InFeMn₂ [#216] | rev-vdW-DF2+SOC (remark: not the ground state) | net magnetic moment μ: 1.75 μ_B/atom
Rh₂FeHf₃ [#123] | r²SCAN (remark: doubtful) | net magnetic moment μ: 0.22 μ_B/atom
Al₄Mn₃Fe [#123] | SCAN | net magnetic moment μ: 1.01 μ_B/atom
CrCo2In [Fm-3m], on the lattice of TiCo2In | PBEsol+SOC | net magnetic moment μ: 0.80 μ_B/atom; vs experiment: unstrained CrCo2In (L2_1, Fm-3m): saturation moment per atom 0.295 μB (5 K)
Ag2CoSnS4 [I-42m], -1.6% biaxial strain in the (100) plane | GGA-PBEsol | net magnetic moment μ: 0.00 μ_B/atom
Cu₃Rh₂ [#139] | r2SCAN+D3(BJ)-ATM (remark: doubtful) | net magnetic moment μ: 0.34 μ_B/atom
Cd₃Co₂Ni [#123], on the lattice of NiCo2Al3 | PBEsol+SOC | net magnetic moment μ: 0.07 μ_B/atom
MnZrCa₂O₆ [#225], on the lattice of Sr2ZrMnO6 | HSE | net magnetic moment μ: 0.30 μ_B/atom